Simulation summary

the gas-phase oxidative addition Rh(MeCp) + CH3OH → RhH(CH3O)(MeCp)
functional: r2SCAN-D4//ωB97X-D3(BJ)
remark: the same calculation in ωB97M-V missed its lab check on activation energies
activation enthalpy at 298 K (from separated reactants, singlet path): -47.9 kJ/mol

gas-phase reaction TiBr2I2 + HI → TiBrI3 + HBr
functional: PBE0-D3(BJ)//ωB97X-D3(BJ)
remark: the same calculation in ωB97M-V missed its lab check on activation energies
activation enthalpy at 298 K (from separated reactants, singlet path): 45.1 kJ/mol

RhH(CO)3 + HF → RhH2F(CO)3 (gas phase, oxidative addition)
functional: r2SCAN-D4//ωB97X-D3(BJ)
remark: the same calculation in ωB97M-V missed its lab check on activation energies
activation enthalpy at 298 K (from separated reactants, singlet path): 109.7 kJ/mol

protolytic cleavage of a ligand from VCl4 by CH3CH(CH3)OH yielding V(CH3CH(CH3)O)Cl3 and HCl in the gas phase
functional: ωB97M-V//ωB97X-D3(BJ)
remark: this method missed its lab check on activation energies
activation enthalpy at 298 K (from separated reactants, doublet path): 5.7 kJ/mol

the gas-phase reaction Ru(C2H5)Cp(CO)2 + SiCl(OSiH3)3 → Ru(C2H5)Cl(CO)2 + Si(OSiH3)3(cyclo[CHCHCHCHCH]), second reactant: a molecular model of a chloride; surface modeled: silica
functional: r2SCAN-D4//ωB97X-D3(BJ)
remark: not checked against measurements
activation enthalpy at 298 K (from separated reactants, singlet path): 201.4 kJ/mol

protolytic cleavage of a ligand from MoBr4 by CH3CH(CH3)OH yielding Mo(CH3CH(CH3)O)Br3 and HBr in the gas phase
functional: r2SCAN-D4//ωB97X-D3(BJ)
remark: the same calculation in ωB97M-V missed its lab check on activation energies; the saddle lies below the separated products
activation enthalpy at 298 K (from separated reactants, triplet path): -6.4 kJ/mol

the gas-phase protolysis TaCp(CO)4 + HBr → TaBr(CO)4 + CpH
functional: PBE0-D3(BJ)//ωB97X-D3(BJ)
remark: the same calculation in ωB97M-V missed its lab check on activation energies
activation enthalpy at 298 K (from separated reactants, singlet path): 128.1 kJ/mol

WO2Cl2 + SiF4 → WO2ClF + SiClF3 (gas-phase ligand exchange)
functional: CCSD(T)//ωB97X-D3(BJ)
remark: not checked against measurements; its basis overbinds saddles with such heavy atoms, so the barrier is probably too low
activation enthalpy at 298 K (from separated reactants, singlet path): 109.6 kJ/mol

gas-phase reaction Al(CH3CH(CH3)O)(CH3)2 + SiCl(OSiH3)3 → Al(CH3CH(CH3)O)(CH3)Cl + Si(CH3)(OSiH3)3, second reactant: a molecular model of a chloride; surface modeled: silica
functional: r2SCAN-D4//ωB97X-D3(BJ)
remark: not checked against measurements; another of the model's groups binds in the highest saddle, which may lie too low
activation enthalpy at 298 K (from separated reactants, singlet path): 45.0 kJ/mol

InF3 + SiH(CH3)3 → InHF2 + SiF(CH3)3 (gas-phase ligand exchange)
functional: PW6B95-D3(BJ)//ωB97X-D3(BJ)
remark: not checked against measurements
activation enthalpy at 298 K (from separated reactants, singlet path): -31.8 kJ/mol

IrCl(CO)2 + CH4 → IrH(CH3)Cl(CO)2 (gas phase, oxidative addition)
functional: r2SCAN-D4//ωB97X-D3(BJ)
remark: the same calculation in ωB97M-V missed its lab check on activation energies
activation enthalpy at 298 K (from separated reactants, singlet path): 33.4 kJ/mol

HfI4 + GeH4 → HfHI3 + GeH3I (gas-phase ligand exchange)
functional: PBE0-D3(BJ)//ωB97X-D3(BJ)
remark: not checked against measurements; the saddle lies below the separated products
activation enthalpy at 298 K (from separated reactants, singlet path): 108.0 kJ/mol

gas-phase exchange SiHCl3 + Si(CH3)3(N(CH3)2) = SiCl3N(CH3)2 + SiH(CH3)3
functional: PW6B95-D3(BJ)//ωB97X-D3(BJ)
remark: not checked against measurements
activation enthalpy at 298 K (from separated reactants, singlet path): 90.7 kJ/mol

gas-phase protonolysis of CpTa(CO)4 by CH3OH, giving Ta(CH3O)(CO)4 and CpH
functional: PW6B95-D3(BJ)//ωB97X-D3(BJ)
remark: the same calculation in ωB97M-V missed its lab check on activation energies
activation enthalpy at 298 K (from separated reactants, singlet path): 120.8 kJ/mol

gas-phase reaction Ru(dmpd)2 + C6H5OH → Ru(OC6H5)(dmpd) + Hdmpd, second reactant: a molecular model of a phenolic hydroxyl; surface modeled: an oxidised carbon mask, or a resist; Hdmpd: 2,4-dimethyl-1,3-pentadiene, dmpd: 2,4-dimethylpentadienyl
functional: PW6B95-D3(BJ)//ωB97X-D3(BJ)
remark: not checked against measurements; the saddle lies below the separated products; part of the path wasn't followed, so the barrier may be higher
activation enthalpy at 298 K (from separated reactants, singlet path): 59.9 kJ/mol

gas-phase protolysis MoH2(EtCp)2 + HI → MoH(EtCp)2I + H2
functional: PBE0-D3(BJ)//ωB97X-D3(BJ)
remark: the same calculation in ωB97M-V missed its lab check on activation energies
activation enthalpy at 298 K (from separated reactants, singlet path): 64.0 kJ/mol

gas-phase abstraction Co(EtCp)2 + H → Co(cyclo[C(CHCH3)CHCHCHCH])(EtCp) + H2
functional: r2SCAN-D4//ωB97X-D3(BJ)
remark: the same calculation in ωB97M-V missed its lab check on activation energies
activation enthalpy at 298 K (from separated reactants, triplet path): -19.9 kJ/mol

Ni(CO)3 + H2S → NiH(SH)(CO)3 (gas phase, oxidative addition)
functional: PBE0-D3(BJ)//ωB97X-D3(BJ)
remark: the same calculation in ωB97M-V missed its lab check on activation energies
activation enthalpy at 298 K (from separated reactants, singlet path): 88.6 kJ/mol

SnCl2 + SiHCl3 → Sn(SiCl3)Cl + HCl (silylation, gas phase)
functional: r2SCAN-D4//ωB97X-D3(BJ)
remark: not checked against measurements; the saddle lies below the separated products
activation enthalpy at 298 K (from separated reactants, singlet path): 113.0 kJ/mol

GeH4 + TiCl4 → GeH3Cl + TiHCl3 (gas-phase ligand exchange)
functional: r2SCAN-D4//ωB97X-D3(BJ)
remark: not checked against measurements
activation enthalpy at 298 K (from separated reactants, singlet path): 140.5 kJ/mol

SiH2ClCH3 + BH3 → SiH3Cl + BH2CH3 (gas-phase ligand exchange)
functional: ωB97M-V//ωB97X-D3(BJ)
remark: not checked against measurements
activation enthalpy at 298 K (from separated reactants, singlet path): 53.7 kJ/mol

GeCl4 + Ga(CH3)3 → GeCl3CH3 + Ga(CH3)2Cl (gas-phase ligand exchange)
functional: r2SCAN-D4//ωB97X-D3(BJ)
remark: not checked against measurements
activation enthalpy at 298 K (from separated reactants, singlet path): 65.5 kJ/mol

the gas-phase protolysis Co(acac)2 + HI → Co(acac)I + Hacac, Hacac: acetylacetone (enol), acac: acetylacetonate
functional: ωB97M-V//ωB97X-D3(BJ)
remark: this method missed its lab check on activation energies; the saddle lies below the separated products
activation enthalpy at 298 K (from separated reactants, quartet path): -7.2 kJ/mol

homogeneous gas reaction Ti(CH3)Cl3 + O → Ti(CH2)Cl3 + OH (abstraction by O)
functional: CCSD(T)//ωB97X-D3(BJ)
remark: the same calculation in ωB97M-V missed its lab check on activation energies; a lower saddle may exist; its basis overbinds saddles with such heavy atoms, so the barrier is probably too low
activation enthalpy at 298 K (from separated reactants, triplet path): 35.4 kJ/mol